First-principles data

According to r2SCAN, ThSe2Cl2 in C2/m (remark: doubtful: it includes the strain energy of another functional's geometry) has a ΔEf of -1.88 eV per atom.
At the r2SCAN level, Ga7As6P in I-4m2 shows a density ρ of 5.135 g/cm3, an average nearest-neighbor distance of 2.436 Å, a length of lattice vector a of 3.988 Å, a c of 39.39 Å and a ⟨d⟩ from the P site to its 4 NNs of 2.394 Å.
According to r2SCAN, MoRh2Si in No. 123 has a V/N of 13.5 A^3/atom.
According to r2SCAN, KRbSnCl6 in No. 156 (remark: doubtful: the cell and its end members may not have kept one structure) has an energy of mixing ΔE_mix (reference states: Rb2SnCl6 and K2SnCl6, both in space group P-3m1) of 0.119 meV/atom.